Formula; Symmetry; Case; Method; Median optical excitation energy [eV]
tetragonal scheelite bismuth vanadium tetraoxide; I41/a, No. 88; -; MS0; 5.776
LaYAl2O6; P4/mmm; 2 + 2 superlattice; DSH; 11.66